[r2SCAN ΔSCF on r2SCAN+rVV10 geometries] amorphous SiO2 with 4.1 OH per nm², Si atom (in a molecule with no bond to the surface; bonded to 3 Cl and Si; one of 2 alike) of intact adsorbed Si2Cl6, coverage 0.69 per nm² (remark: its lab check passed, but had no case like this; one small patch, and a learned potential made the glass; the surface is metastable, as it has a lower form): Si 2p3/2 XPS binding energy referred to the vacuum level of the surface before adsorption and calibrated to a single measured peak = 108.63 eV, Si 2p3/2 chemical shift referenced to the substrate's own Si 2p3/2 line = -0.23 eV, initial-state term of ΔE_B(Si 2p3/2) relative to the substrate line = 0.57 eV, final-state contribution to the Si 2p3/2 core-level shift relative to the substrate peak = -0.80 eV
[PBEsol ΔSCF on r2SCAN+rVV10 geometries] Cl-covered Si(100)-p(2×1) with all dimers doubly occupied (one Cl per dimer Si), Si atom (in H2ISi; bonded to 2 H and I, and to Cl of the surface) of reacted SiH2I2 (split into ClH2ISi (with Cl from the slab, with no bond to the surface) and I (on Si)), adsorbed at an areal density of 0.85/nm² (remark: its lab check passed, but had no case like this; other products may be lower): Si 2p3/2 XPS binding energy referred to the vacuum level of the surface before adsorption and calibrated to a single measured peak = 107.46 eV, Si 2p3/2 chemical shift referenced to the substrate's own Si 2p3/2 line = 2.45 eV